First-principles data

* m-ZrO$_{2}$, N interstitial, net magnetization 0 μB (q = -1), 1 μB (q = -2): DD-r²SCAN (remark: one charge is never the lowest (negative U)) generalized coordinate change ΔQ, charge states -1/-2 7.28 amu^½ Å, peak atomic displacement for the -1/-2 charge-state pair 1.23 Å
* one Ti atom on free-standing pristine monolayer WSe$_{2}$ in the 1H phase, under 4% biaxial tension: rev-vdW-DF2 on r²SCAN+rVV10 geometries (remark: not checked against measurements; may not be converged; assumes that the spin changes freely; at its deepest site the atom has taken the place of one W, which it pushed off) out-of-plane migration barrier through the layer, starting at the deepest site 2.04 eV
* a-InGaZnO (In:Ga:Zn = 2:3:1), O atom (bonded to 3 In and 1 Zn; 3.02 Å from the defect) at an O vacancy holding one H (charge +1; as H on metal; the missing O was bonded to 2 In and 2 Ga; nearest metals Ga at 1.9 Å, In at 2.3 Å, Ga at 2.5 Å, In at 2.8 Å and Ga at 3.6 Å): DFT (r2SCAN) (remark: not checked against measurements; a learned potential made the glass; without the cell's charged background, about 0.2 eV higher per unit of positive charge; with the core hole its sign may differ) O 1s binding energy shift without final-state effects, relative to the O average in the defect-free film -0.03 eV, initial-state O 1s core-level shift (CLS) from the same atom's binding energy in the pristine structure 0.32 eV
* a-InGaZnO (In:Ga:Zn = 2:1:2), O atom (bonded to 1 In and 2 Zn; 2.69 Å from the defect) at interstitial H (charge -1; as H on metal; nearest metals In at 1.8 Å, In at 2.0 Å, Zn at 2.4 Å, Zn at 2.7 Å and In at 3.2 Å): DFT (r2SCAN) (remark: not checked against measurements; a learned potential made the glass; usually not the lowest form at this charge; without the cell's charged background, about 0.2 eV higher per unit of positive charge; with the core hole its sign may differ) O 1s binding energy shift without final-state effects, relative to the O average in the defect-free film -0.79 eV, initial-state O 1s core-level shift (CLS) from the same atom's binding energy in the pristine structure -0.01 eV
* bare Ru(0001), band of the W-F stretch of F bonded to W (one mode per cell) at the reacting site before the step WF5* → WF4* + F* (earlier: WF6 dissociates at its bond to F), 1.0 nm² cell: r²SCAN+rVV10 (remark: such values missed their lab check in r2SCAN+rVV10) harmonic wavenumber 680 cm^-1
* a-InGaZnO (In:Ga:Zn = 3:2:1), Ga atom (bonded to 5 O; 3.94 Å from the defect) at interstitial H (charge -1; as H on metal; nearest metals In at 1.8 Å, In at 1.9 Å, In at 2.7 Å, In at 3.0 Å and Zn at 3.2 Å): DFT (r2SCAN) (remark: such values missed their lab check; a learned potential made the glass; usually not the lowest form at this charge) C_Q (e²qQ/h) of ⁷¹Ga 18.8 MHz, asymmetry η$_{Q}$ of the quadrupole coupling tensor 0.37
* cubic CdTe, substitutional Cl impurity at the Te site, charge +1, atom: Te with 4 Cd at 2.80 to 2.87 Å, 4.6 Å from the defect: r²SCAN ΔSCF (remark: such values missed their lab check, which had only other elements) Te 3d binding energy shift with respect to the pristine bulk 0.31 eV, initial-state Te 3d binding-energy shift with respect to the pristine crystal 0.31 eV, core-hole screening component of the tellurium 3d XPS chemical shift vs. the defect-free crystal 0.00 eV
* reaction Rh(EtCp)(chd)* → Rh(EtCp)* + chd* on Rh(111) precovered with 5.7 NH per nm², 1.57 nm² cell, chd: 1,3-cyclohexadiene: RPBE//rev-vdW-DF2 (remark: the path may rise further; a lower path may have been missed; only an estimate, as no saddle converged) transition-state energy relative to the gas-phase reactant 2.25 eV
* Pt in Fm-3m, #225, I at a vacancy trap site, iodine uptake from HI with H$_{2}$ evolution, at a site bordered by 12 Pt, counting the cost of creating the vacancy: DFT (r2SCAN) (remark: not checked against measurements; run without spin, though r2SCAN would give the crystal moments) heat of solution without zero-point correction 2.64 eV, ZPE-corrected solution energy 2.65 eV
* Σ17 (410)[001] symmetric tilt grain boundary in fcc Cu, elongated perpendicular to the interface at 0 K, in-plane lattice constrained, 54-site bicrystal, least width 3.6 Å, interfaces separated by 12 Å, 450 eV cutoff: DFT (r2SCAN) average transverse stress at the stress maximum along the load axis, positive in tension 10.5 GPa, τ$_{b}$ at peak σ$_{n}$ 0.0 GPa
* W in Im-3m, #229, adsorbed C* on the (110) facet, unreconstructed vicinal (5 4 -1) face with terraces 11.6 Å across, ledges along [1-11] decorated with one C per 8.2 Å, each binding to 1 edge-row W and 2 terrace W: RPBE on rescaled PBEsol geometries (remark: not checked against measurements) energy relative to the most stable terrace site 0.27 eV
* Ni$_{2}$Al$_{3}$ in P-3m1, #164, Ir diffusing by the vacancy mechanism, on the Al sublattice, in a pair with one Al vacancy: DFT (r2SCAN) (remark: not checked against measurements; the host rearranges differently round the pair and the lone vacancy; in the lowest pair an atom of Ni has filled the Al vacancy and left its own site empty) vacancy–solute binding energy, positive for attraction 0.35 eV